WAl<sub>2</sub> (space group Cmcm) (at p = 6 GPa) was studied in PBEsol, where its density of states within about 0.2 eV of the Fermi level equals 0.265 states/eV per atom.